ordered Cs₀.₂₅Rb₀.₇₅CaAs₀.₅Sb₀.₅ (I4mm) was studied in r2SCAN+SOC, where its mixing energy relative to Cs₂Ca₂AsSb and Rb₂Ca₂AsSb in the P4mm structure equals 1.932 meV per atom.